Simulation summary

Task: estimate the PBEsol result for a P-for-C substitution (P<sub>C</sub>) in LaPt<sub>2</sub>B<sub>2</sub>C (space group I4/mmm) (1/5 substitution).
Answer: ΔE<sub>sub</sub> 0.66 eV

Q: What does PBEsol+D3 give for an In-for-Mg substitution (In<sub>Mg</sub>) (site 2 of 2) in Mg<sub>3</sub>Zn<sub>4</sub>O<sub>7</sub> (space group Imm2) (1/6 substitution) (remark: doubtful: it includes the strain energy of another functional's geometry)?
A: The ΔE<sub>sub</sub> is 3.16 eV.

Task: estimate the SOGGA result for a Ta-for-Hf substitution (Ta<sub>Hf</sub>) (site 1 of 2) in Hf<sub>4</sub>ZnC<sub>2</sub>Sb (space group P-6m2) (1/16 substitution).
Answer: ΔE<sub>sub</sub> 0.75 eV

Q: What does HSE06 give for a La-for-Y substitution (La<sub>Y</sub>) in YSc<sub>2</sub>Al (space group P4/mmm) (1/8 substitution)?
A: The ΔE<sub>sub</sub> is 0.18 eV.

Task: estimate the TPSS result for a Re-for-Sc substitution (Re<sub>Sc</sub>) in rock-salt ScS (space group Fm-3m) (1/16 substitution) (remark: doubtful: it includes the strain energy of another functional's geometry).
Answer: ΔE<sub>sub</sub> 5.31 eV

Task: estimate the optPBE-vdW result for Ni_V in GaMgO4V (space group Imma, orthorhombic) (1/4 substitution) (remark: doubtful: it includes the strain energy of another functional's geometry).
Answer: ΔE<sub>sub</sub> 2.95 eV

Task: estimate the r2SCAN-L result for Pd substituting for Au (site 2 of 3) in La2Au4Ga3Al (space group C222) (1 in 12) (remark: doubtful: it includes the strain energy of another functional's geometry).
Answer: ΔE<sub>sub</sub> -0.33 eV

Task: estimate the rMS-RPBEl result for Ge substituting for O (site 3 of 4) in YInO3 (space group P63cm) (1 in 18) (remark: doubtful: it includes the strain energy of another functional's geometry).
Answer: ΔE<sub>sub</sub> 7.97 eV

Task: estimate the mBEEF result for a Tl-for-Sn substitution (Tl<sub>Sn</sub>) (next to 4 Si) in ordered Sn<sub>0.375</sub>Ge<sub>0.375</sub>Si<sub>0.25</sub> (space group Pmm2) (1/12 substitution) (remark: doubtful: it includes the strain energy of another functional's geometry).
Answer: ΔE<sub>sub</sub> 0.89 eV

Task: estimate the PBEsol result for a Sn-for-Hf substitution (Sn<sub>Hf</sub>) (4-fold site) in Hf<sub>3</sub>Ge<sub>2</sub> (space group P4/mbm) (1/18 substitution).
Answer: ΔE<sub>sub</sub> 1.71 eV

Task: estimate the PBEsol result for Co substituting for Rh in Mg3YRhNi7 (space group R3m) (1 in 4) (remark: doubtful).
Answer: ΔE<sub>sub</sub> 0.83 eV

Task: estimate the r2SCAN+rVV10 result for V substituting for In in chalcopyrite AgInS2 (space group I-42d) (1 in 10).
Answer: ΔE<sub>sub</sub> -0.48 eV

Q: What does r2SCAN+D4 give for Te substituting for P in a sheet of P (1 in 48)?
A: The ΔE<sub>sub</sub> is 1.50 eV.

Task: estimate the r2SCAN result for a Rh-for-Co substitution (Rh<sub>Co</sub>) in MoIr<sub>2</sub>Co (space group Cmcm) (1/8 substitution).
Answer: ΔE<sub>sub</sub> -0.43 eV

Q: What does HSE06 give for a Pb-for-Mg substitution (Pb<sub>Mg</sub>) (12-fold site) in anticotunnite Mg<sub>2</sub>Si (1/16 substitution) (remark: doubtful: it includes the strain energy of another functional's geometry)?
A: The ΔE<sub>sub</sub> is 1.41 eV.

Q: What does WC give for an Au-for-Co substitution (Au<sub>Co</sub>) in delafossite PdCoO<sub>2</sub> (space group R-3m) (1/7 substitution) (remark: doubtful: it includes the strain energy of another functional's geometry)?
A: The ΔE<sub>sub</sub> is 5.31 eV.